First-principles data

[PBE+U linear response] BaLaMn₂O₆ (Fm3̄m), transition: Curie: Weiss temperature from linear-response exchange parameters = 641 K
[r2SCAN linear response] LuFeCo (Imma), transition: Curie: Weiss temperature from linear-response exchange parameters = 1630 K, spin-wave bandwidth (linear response) = 959 meV, magnon stiffness (linear response) = 819 meV Å²
[PBE linear response] Mn3Rh4Bi (R-3m), transition: Curie: Weiss temperature from linear-response exchange parameters = 182 K
[r2SCAN linear response] wurtzite CoO: Weiss temperature from linear-response exchange parameters = -372 K; vs experimental value: CoO (MgO type, Fm-3m): Curie-Weiss temperature = -330 K
[r2SCAN linear response] MoCl₄ (P1̄): Weiss temperature from linear-response exchange parameters = -71 K; vs experimental value: MoCl4 (phase not stated): Curie-Weiss temperature = -34 K
[r2SCAN linear response] CsVF₃ (P6₃/mmc), transition: Néel: Weiss temperature from linear-response exchange parameters = -475 K, spin-wave bandwidth (linear response) = 112 meV, linear-response magnon speed = 46.4 km s⁻¹
[r2SCAN linear response] LaGeRuO6 (P-31m), transition: Néel: Weiss temperature from linear-response exchange parameters = -787 K
[PBE linear response] ScHfFe₄ (F4̄3m), transition: Curie: Weiss temperature from linear-response exchange parameters = 1165 K, spin-wave bandwidth (linear response) = 558 meV, magnon stiffness (linear response) = 600 meV Å²
[r2SCAN linear response] CaMn₂Sb₂ (I4/mmm): Weiss temperature from linear-response exchange parameters = -2062 K
[r2SCAN linear response] ZnCoMnTe3 (Imm2), transition: Néel: Weiss temperature from linear-response exchange parameters = -449 K, spin-wave bandwidth (linear response) = 71 meV, linear-response magnon speed = 19.7 km s⁻¹
[r2SCAN linear response] RbRhIrF₆ (Pmmm): Weiss temperature from linear-response exchange parameters = -367 K
[PBE linear response] RbPdCrF₆ (Amm2), transition: Néel: Weiss temperature from linear-response exchange parameters = -47 K, spin-wave bandwidth (linear response) = 147 meV, linear-response magnon speed = 24.1 km s⁻¹